Calculated properties

| Compound | Case | Method | Remark | Result |
|---|---|---|---|---|
| clean Pt(111) | ordered monolayer of the thiol C11H24S (R-SH → RS* + ½ H2, R = undecyl), 5 molecules per nm², 1 per cell | rev-vdW-DF2 | this kind of calculation missed its lab check; such changes were mostly too negative | work function shift ΔΦ on coating -2.39 eV |
| the aqueous oxidation of the Si-H bond of Si(GeH3)(SiH3)(OH)-H (a cluster model of SiGe) by HO2⁻ | 3 further explicit waters, etchant at 1 mol/L, multistep oxidation | PBE0-D3(BJ)/SMD//B3LYP-D4 | this method missed its lab check | Gibbs free energy barrier at 25 °C (largest rise from the reactants or any preceding minimum) 55.1 kJ/mol; per-bond log10 TST rate (rate in s⁻¹) for 1 M etchant at T = 25 °C 3.1 |